Relaxed structures from a DFT study of NF3 adsorbed on Si0.5Ge0.5(100), with OH on each dimer's Si and H on its Ge, on alternate sides of the row

They can include metastable forms and reference structures, such as a clean host or a free molecule. Learned potentials proposed many of the starting structures, and made any amorphous part.

A slab (F3Ge28H24NO4Si28), relaxed in r2SCAN+rVV10 with the first 32 atoms held:
88
Lattice="11.0667 0 0 0 11.0667 0 0 0 28" pbc="T T F"
H 3.598 0.842 5.015
H 9.121 0.841 5.006
H 4.704 1.916 5.021
H 10.257 1.954 5.036
H 0.807 3.582 5.037
H 6.372 3.599 5.017
H 1.93 4.685 5.029
H 7.483 4.721 5.046
H 9.133 6.326 5.044
H 3.584 6.371 5
H 4.724 7.489 5.036
H 10.237 7.505 5.044
H 0.831 9.102 5.049
H 6.342 9.119 5.042
H 1.928 10.234 5.017
H 7.467 10.225 5.018
Ge 2.767 0 5.959
Ge 8.3 0 5.959
Si 0 2.767 5.959
Ge 5.533 2.767 5.959
Ge 2.767 5.533 5.959
Si 8.3 5.533 5.959
Si 0 8.3 5.959
Si 5.533 8.3 5.959
Si 1.383 1.383 7.343
Ge 6.917 1.383 7.343
Si 4.15 4.15 7.343
Ge 9.683 4.15 7.343
Si 1.383 6.917 7.343
Si 6.917 6.917 7.343
Ge 4.15 9.683 7.343
Ge 9.683 9.683 7.343
Si 2.722 2.809 8.675
Si 0.048 5.517 8.702
Ge 5.538 5.529 8.72
Ge 2.755 8.275 8.742
Si 8.256 8.305 8.689
Si 5.546 11.052 8.714
Ge 0.001 0.042 8.76
Ge 8.334 2.737 8.787
Ge 4.116 1.39 9.99
Ge 9.663 6.904 9.989
Si 1.364 4.132 10.131
Si 6.936 4.157 10.064
Si 1.397 9.697 10.059
Si 9.718 1.395 10.226
Ge 4.165 6.913 10.216
Ge 6.905 9.674 10.164
Ge 5.531 2.78 11.38
Si 8.287 5.537 11.36
Ge 11.05 8.327 11.374
Si 2.77 11.053 11.359
Si 0.036 2.765 11.573
Ge 2.729 5.491 11.611
Si 5.539 8.305 11.626
Ge 8.338 11.064 11.633
Si 1.453 1.29 12.814
Si 6.988 6.844 12.827
Si 4.082 9.758 12.832
Ge 6.832 1.436 12.939
Ge 9.633 4.224 12.858
Ge 1.291 6.981 12.928
Si 9.765 9.613 12.919
Ge 4.214 4.085 12.963
Si 5.005 0.426 14.11
Ge 3.263 2.163 14.139
Si 6.046 5.106 14.123
Si 10.534 6.026 14.137
Ge 8.801 7.771 14.113
Ge 2.255 8.885 14.118
Si 0.487 10.607 14.079
Ge 7.761 3.337 14.164
H 8.371 8.127 15.548
H 2.828 2.489 15.582
H 8.168 2.99 15.608
O 5.614 5.589 15.649
H 2.654 8.538 15.565
O 5.373 10.915 15.624
O 0.009 11.05 15.606
O 10.882 5.484 15.665
H 5.984 6.427 15.946
H 0.579 0.602 16.071
H 5.914 0.412 16.184
H 0.301 6.082 16.239
N 5.906 8.249 17.418
F 6.762 9.282 17.735
F 4.686 8.766 17.77
F 6.148 7.36 18.454

A slab (F3Ge28H24NO4Si28), relaxed in r2SCAN+rVV10 with the first 32 atoms held:
88
Lattice="11.0667 0 0 0 11.0667 0 0 0 28" pbc="T T F"
H 3.598 0.842 5.015
H 9.121 0.841 5.006
H 4.704 1.916 5.021
H 10.257 1.954 5.036
H 0.807 3.582 5.037
H 6.372 3.599 5.017
H 1.93 4.685 5.029
H 7.483 4.721 5.046
H 9.133 6.326 5.044
H 3.584 6.371 5
H 4.724 7.489 5.036
H 10.237 7.505 5.044
H 0.831 9.102 5.049
H 6.342 9.119 5.042
H 1.928 10.234 5.017
H 7.467 10.225 5.018
Ge 2.767 0 5.959
Ge 8.3 0 5.959
Si 0 2.767 5.959
Ge 5.533 2.767 5.959
Ge 2.767 5.533 5.959
Si 8.3 5.533 5.959
Si 0 8.3 5.959
Si 5.533 8.3 5.959
Si 1.383 1.383 7.343
Ge 6.917 1.383 7.343
Si 4.15 4.15 7.343
Ge 9.683 4.15 7.343
Si 1.383 6.917 7.343
Si 6.917 6.917 7.343
Ge 4.15 9.683 7.343
Ge 9.683 9.683 7.343
Si 2.725 2.805 8.677
Si 0.052 5.51 8.706
Ge 5.553 5.522 8.718
Ge 2.734 8.286 8.739
Si 8.254 8.308 8.691
Si 5.544 11.051 8.718
Ge 0.006 0.028 8.756
Ge 8.326 2.76 8.785
Ge 4.113 1.386 9.998
Ge 9.661 6.899 9.986
Si 1.37 4.123 10.137
Si 6.95 4.18 10.102
Si 1.377 9.685 10.094
Si 9.725 1.406 10.178
Ge 4.157 6.91 10.166
Ge 6.904 9.673 10.172
Ge 5.545 2.771 11.384
Si 8.325 5.562 11.415
Ge 11.03 8.279 11.416
Si 2.763 11.05 11.376
Ge 8.351 0.046 11.593
Si 0.037 2.731 11.554
Ge 2.764 5.49 11.583
Si 5.494 8.29 11.592
Si 1.46 1.293 12.841
Si 6.911 6.823 12.825
Si 4.09 9.766 12.839
Ge 9.647 4.167 12.852
Ge 1.356 6.974 12.921
Si 9.802 9.69 12.888
Ge 6.835 1.431 12.955
Ge 4.222 4.071 12.956
Ge 8.038 8.559 14.023
Si 4.994 0.447 14.143
Ge 2.276 8.884 14.137
Si 0.514 10.62 14.127
Ge 3.263 2.173 14.163
Ge 7.771 3.323 14.185
Si 6.03 5.076 14.164
Si 11.03 5.544 14.193
H 6.956 9.659 14.156
F 10.075 6.481 15.092
O 0.803 4.536 15.168
O 0.113 0.074 15.638
H 2.856 2.503 15.602
H 8.196 2.98 15.62
H 2.68 8.519 15.575
O 5.271 0.084 15.729
H 1.54 4.868 15.688
O 5.532 5.543 15.665
H 5.867 10.422 15.932
N 8.226 8.271 15.992
H 6.029 6.239 16.109
H 10.536 10.621 16.129
F 6.831 8.21 16.374
F 8.559 9.592 16.431

A slab (F3Ge28H24NO4Si28), relaxed in r2SCAN+rVV10 with the first 32 atoms held:
88
Lattice="11.0667 0 0 0 11.0667 0 0 0 28" pbc="T T F"
H 3.598 0.842 5.015
H 9.121 0.841 5.006
H 4.704 1.916 5.021
H 10.257 1.954 5.036
H 0.807 3.582 5.037
H 6.372 3.599 5.017
H 1.93 4.685 5.029
H 7.483 4.721 5.046
H 9.133 6.326 5.044
H 3.584 6.371 5
H 4.724 7.489 5.036
H 10.237 7.505 5.044
H 0.831 9.102 5.049
H 6.342 9.119 5.042
H 1.928 10.234 5.017
H 7.467 10.225 5.018
Ge 2.767 0 5.959
Ge 8.3 0 5.959
Si 0 2.767 5.959
Ge 5.533 2.767 5.959
Ge 2.767 5.533 5.959
Si 8.3 5.533 5.959
Si 0 8.3 5.959
Si 5.533 8.3 5.959
Si 1.383 1.383 7.343
Ge 6.917 1.383 7.343
Si 4.15 4.15 7.343
Ge 9.683 4.15 7.343
Si 1.383 6.917 7.343
Si 6.917 6.917 7.343
Ge 4.15 9.683 7.343
Ge 9.683 9.683 7.343
Si 2.731 2.787 8.674
Si 0.043 5.529 8.7
Ge 5.536 5.532 8.723
Ge 2.758 8.273 8.746
Si 8.278 8.296 8.686
Si 5.533 11.055 8.712
Ge 11.063 0.047 8.763
Ge 8.33 2.742 8.787
Ge 4.102 1.364 10.029
Ge 9.687 6.92 10.029
Si 1.362 4.125 10.086
Si 6.934 4.162 10.066
Si 1.397 9.7 10.058
Ge 6.913 9.674 10.117
Si 9.71 1.4 10.227
Ge 4.165 6.916 10.227
Ge 5.525 2.782 11.38
Si 8.278 5.551 11.369
Ge 0.009 8.375 11.428
Si 2.728 11.027 11.417
Si 0.034 2.797 11.543
Ge 2.713 5.453 11.576
Si 5.584 8.32 11.597
Ge 8.301 11.063 11.603
Si 1.435 1.352 12.812
Si 4.152 9.772 12.832
Ge 6.823 1.439 12.938
Ge 9.626 4.234 12.852
Si 6.985 6.847 12.851
Ge 1.266 6.915 12.917
Si 9.7 9.627 12.915
Ge 4.217 4.093 12.959
Si 6.064 5.084 14.146
Ge 8.789 7.776 14.146
Ge 3.053 8.064 14.091
Si 0.035 11.058 14.122
Si 5.007 0.451 14.15
Ge 3.258 2.187 14.153
Ge 7.769 3.325 14.161
Si 10.514 6.015 14.174
H 4.135 6.967 14.232
F 1.03 10.147 15.008
O 10.144 0.87 15.123
H 10.508 1.646 15.56
H 2.821 2.526 15.588
H 8.165 2.995 15.608
H 8.358 8.15 15.57
O 5.378 10.925 15.645
O 5.792 5.426 15.736
O 10.894 5.443 15.673
H 5.164 6.127 15.949
N 2.804 8.443 16.043
H 0.389 6.01 16.214
H 5.84 0.431 16.262
F 1.633 7.684 16.385
F 3.826 7.649 16.642
